{"formula": "gas-phase reaction MgCl(NiPr2) → MgCl + NiPr2", "xc": "a collision-limit estimate on ωB97M(2)//PBE0-D3(BJ)", "remark": "not checked against measurements", "upper bound on log10(k∞/s⁻¹) at 200 °C": -13.8, "upper bound on log10(k∞/s⁻¹) at 300 °C": -8.1, "upper bound on log10(k∞/s⁻¹) at 400 °C": -4.2}
{"formula": "CuAu-ordered GaAlAs2", "case": "Mo interstitial, chemically ordered alloy", "xc": "HSE06 hybrid DFT", "Mo–Al nearest-neighbour bond length for charge +2 [Å]": 2.64, "Mo–Ga nearest-neighbour bond length for charge +1 [Å]": 2.59, "Mo–Ga nearest-neighbour bond length for charge 0 [Å]": 2.53}
{"formula": "SiH4 adsorbed on bare InAs(110)", "case": "coverage 0.64 per nm², intact", "xc": "r²SCAN+rVV10", "slab deformation energy [eV]": 0.01, "adsorbate distortion energy [eV]": 0.01, "interaction energy (E_int) of the distorted fragments, adsorbate and surface [eV]": -0.35, "Ec^nl contribution to E_ads [eV]": -0.15, "change in vibrational zero-point energy (ZPE) due to adsorption [eV]": 0.03, "highest adsorbate harmonic frequency [1/cm]": 2254}
{"formula": "amorphous SiO2 with 4.1 OH per nm²", "case": "reaction O-H* + RuCpEt(CO)2 → O-RuEt(CO)2* + CpH (RuCpEt(CO)2 = dicarbonyl(cyclopentadienyl)(ethyl)ruthenium), 1.45 nm² cell", "xc": "HSE06-D3(BJ)//r²SCAN+rVV10", "remark": "r2SCAN+rVV10 missed its lab check on barriers; one patch of a glass that a learned potential made; the reference surface relaxed to a lower form; the slab has a lower form", "ETS relative to the separated reactants [eV]": 0.48}
{"formula": "transition state of the gas-phase abstraction Ni(tmeda)Cl2 + OH → Ni(CH3N(CH3)CH2CHN(CH3)CH3)Cl2 + H2O", "case": "doublet path; tmeda: tetramethylethylenediamine", "xc": "ωB97X-D3(BJ)", "remark": "spin-contaminated", "absolute frequency of the imaginary mode [1/cm]": 1333, "r_Ni–O (extra reactant–reactant bond) [Å]": 1.99, "Mayer bond index of the additional Ni–O bond joining the two reactants": 0.50, "sum of Hirshfeld atomic charges Σq over the fragment from reactant 1 [e]": 0.11, "net spin population on the first reactant fragment": 1.19}
{"formula": "gas-phase oxidative-addition TS for Ru(CH2CHCHCH2)(CO)2 + SiH2Cl2 → RuH(CH2CHCHCH2)(SiHCl2)(CO)2", "case": "elementary reaction 2 of 2 in the spin-singlet route", "xc": "ωB97X-D3(BJ)", "absolute frequency of the imaginary mode [1/cm]": 375, "r_C–Si (extra reactant–reactant bond) [Å]": 2.68, "Mayer bond index of the additional C–Si bond joining the two reactants": 0.23, "sum of Hirshfeld atomic charges Σq over the fragment from reactant 1 [e]": 0.22}
{"formula": "gas-phase dissociation Mo(NtBu)2Me → Mo(NtBu)2 + CH3", "xc": "ωB97M-V//ωB97X-D3(BJ)", "remark": "not checked against measurements; a ground state's spin is unsure", "0 K bond dissociation energy [eV]": 2.96}
{"formula": "clean Cu(111) surface", "case": "reaction HfCp(NMe2)3 → Hf(NMe2)3* + C5H5* (HfCp(NMe2)3 = (cyclopentadienyl)tris(dimethylamido)hafnium), simulation cell cross-section 0.88 nm²", "xc": "r²SCAN+rVV10", "remark": "crowded by its periodic images", "Bader partial charge on the reacting Cu atom in the transition-state structure [e]": 0.10, "Bader partial charge on the reacting Hf atom in the transition-state structure [e]": 2.26}
{"formula": "the gas-phase dissociative electron attachment e⁻ + CCl2BrI → CCl2Br⁻ + I", "xc": "B2GP-PLYP-D3(BJ)//ωB97X-D3(BJ)", "remark": "not checked against measurements", "0 K thermochemical limit for the reaction [eV]": -0.41}
{"formula": "A15 Mo3Al", "xc": "GGA-PBEsol", "remark": "not checked against measurements", "G/A (ballistic) across (001) [×10¹⁵ S/m²]": 0.553, "G/A (ballistic) across (110) [×10¹⁵ S/m²]": 0.489, "G/A (ballistic) across (111) [×10¹⁵ S/m²]": 0.497, "⟨G/A⟩ in the ballistic limit, averaged over all plane normals [×10¹⁵ S/m²]": 0.514}
{"formula": "Si-Si bond cleavage in SiH(OSiH3)(SiH3)-SiH3 (a cluster model of the native oxide on silicon) by OH⁻ in aqueous solution", "case": "3 extra explicit H2O, [etchant] = 1 M, associative pathway", "xc": "LC-ωPBE-D3(BJ)/SMD//B3LYP-D4", "remark": "this method missed its lab check; in ωB97M-V/SMD it lies below a neighboring minimum, so is no barrier from that side", "first transition-state free energy with respect to infinitely separated reactants (silicon–oxygen bond formation and hydrogen transfer, 25 °C) [kJ mol⁻¹]": 38.1}
{"formula": "AlN", "case": "Al-on-N antisite, charge +1, spin 3/2, about C3v symmetry, nucleus: N with 4 Al at 1.85 to 1.90 Å, 3.46 Å from the atom with the most spin, mean of 3 alike", "xc": "HSE06 hybrid DFT", "¹⁴N isotropic hyperfine coupling constant [MHz]": 3.31, "¹⁴N anisotropic hyperfine constant b (A∥ = a + 2b) [MHz]": 0.68, "e²Qq/h (¹⁴N) [MHz]": 0.31, "asymmetry of the EFG tensor": 0.59, "Voronoi spin population of the atom [electrons]": 0.040, "PAW-sphere s spin population of the atom [electrons]": 0.004}
{"formula": "hexagonal BN", "case": "H interstitial next to a vacant N site, at the measured lattice, charge -1, spin 1/2, about Cs symmetry, nucleus: B with 3 N at 1.42 to 1.46 Å, 2.62 Å from the atom with the most spin, mean of 2 alike", "xc": "HSE06 hybrid DFT", "boron-11 quadrupole coupling constant (QCC) [MHz]": 3.60, "asymmetry of the EFG tensor": 0.16, "Voronoi spin population of the atom [electrons]": 0.018, "PAW-sphere s spin population of the atom [electrons]": 0.001, "PAW-sphere p spin population of the atom [electrons]": 0.010}
{"formula": "HfCl(NH2)⁺ → HfCl⁺ + NH2 (gas phase)", "xc": "ωB97M-V//ωB97X-D3(BJ)", "remark": "not checked against measurements; spin-contaminated", "0 K dissociation energy [eV]": 4.53}
{"formula": "individual Li atom on a free-standing 1H-WSe2 membrane with a defect cut from its upper face by removing one W and three Se atoms bonded to it", "xc": "HSE06+rVV10 on r²SCAN+rVV10 geometries", "remark": "the same calculation in r2SCAN+rVV10 missed its lab check", "adsorption energy at the most stable site, relative to the isolated atom (positive = bound) [eV]": 2.69, "ΔETS for atom permeation, referenced to the gas-phase atom [eV]": -2.41, "energy of the lowest-energy site referenced to the adatom on the pristine sheet [eV]": -1.51, "relative energy of the pass-through transition state (zero: adatom on pristine sheet) [eV]": -1.23}
{"formula": "loss of OH⁺ from gaseous ReO3(OH)⁺ to leave neutral ReO3", "xc": "ωB97M-V//ωB97X-D3(BJ)", "remark": "not checked against measurements", "0 K dissociation energy [eV]": 5.88}
{"formula": "wz-Al0.67Sc0.33N with a cation-site B concentration of 16.7%", "case": "(0001) thin film under 0% biaxial strain, one quasirandom Al24Sc16B8N48 supercell", "xc": "r²SCAN+rVV10", "effective coordination number of nitrogen": 2.8, "average bond length of N [Å]": 1.782}
{"formula": "(-111) surface of monoclinic ZrO2, bare at first, after ligand exchange of 10.5 O per nm² at a ratio of 2 F per O", "case": "1.33 nm^2 surface supercell", "xc": "r²SCAN+rVV10", "remark": "a rebuilt layer, which a real surface needn't reach", "slab VBM vs. vacuum [eV]": -8.85, "slab EC relative to the vacuum level [eV]": -4.74}
{"formula": "zincblende SiGe", "sg": "#216", "case": "F interstitial, ordered alloy, total magnetic moment 0 μB for q = +1 and 1 μB for q = 0", "xc": "HISS", "remark": "the same atoms are lower as another defect; one charge is never the lowest (negative U); this method missed its lab check", "E(1+/0) - E_VBM [eV]": 1.08, "donor ionization energy (1+/0) [eV]": 0.27}
{"formula": "gaseous Co(CH2CHCH2)(CO)3", "case": "partial pressure 10 Pa in 100 Pa of N2", "xc": "unimolecular rate theory on ωB97M-V//PBE0-D3(BJ)", "remark": "this method missed its lab check on main-group rates", "upper-limit log10 k_tot (k_tot in s⁻¹), single-step unimolecular dissociation, all channels, 100 °C": 4.1, "upper-limit log10 k_tot (k_tot in s⁻¹), single-step unimolecular dissociation, all channels, 200 °C": 5.6, "upper-limit log10 k_tot (k_tot in s⁻¹), single-step unimolecular dissociation, all channels, 300 °C": 6.3, "upper-limit log10 k_tot (k_tot in s⁻¹), single-step unimolecular dissociation, all channels, 400 °C": 6.6}
{"formula": "InSb", "sg": "#216", "case": "In-site As at the (111) ISF, charge state 0, relative to its bulk site", "xc": "r²SCAN (VASP)", "remark": "not checked against measurements; the reference site may not be converged", "E_site at d = 0.5 Å from the fault center (cation-face side, hexagonal layer) [eV]": -0.037, "relative energy of the site in a hexagonally stacked layer 3.3 Å from the fault centre towards the anion-terminated face [eV]": -0.004, "E_seg (cubic stacking, 4.3 Å from the fault midplane toward the cation face) [eV]": -0.010, "segregation energy E_seg (negative if favorable) in locally cubic stacking, 7.1 Å from the fault center on the anion-face side [eV]": 0.060}
{"formula": "Pd at the (10-12)[1-210] symmetric tilt grain boundary of hcp Ru", "case": "solute swapped for a Ru atom 1.3 Å from the plane of the boundary, one per 0.69 nm² of boundary area", "xc": "r2SCAN meta-GGA", "remark": "this method missed its lab check", "segregation energy relative to a substitutional site in bulk Ru (negative = favorable segregation) [eV]": -0.14}
{"formula": "YIrSi3", "sg": "#107", "case": "r2SCAN-optimized geometry", "xc": "LAK + Boltzmann transport with a constant mean free path", "remark": "the same calculation in r2SCAN missed its lab check", "295 K ordinary Hall coeff. (low field, B along a, − for electrons, + for holes) [×10⁻¹⁰ m³/C]": 0.987, "ordinary weak-field Hall coefficient at 295 K with the field along the c axis (negative for electron-like carriers) [×10⁻¹⁰ m³/C]": 1.41, "ordinary ⟨RH⟩ (295 K, B → 0, orientation average) [×10⁻¹⁰ m³/C]": 1.13}
{"formula": "amorphous InGaZnO_x (In/Ga/Zn molar ratio 1/3/2)", "case": "O atom (bonded to 1 Ga and 2 Zn at 1.79 to 1.97 Å), quenched, defect-free, sample ID 7", "xc": "r2SCAN meta-GGA", "remark": "such values missed their lab check; a learned potential made the glass", "C_Q (e²qQ/h) of ¹⁷O [MHz]": 5.26, "asymmetry ηQ of the quadrupole coupling tensor": 0.24}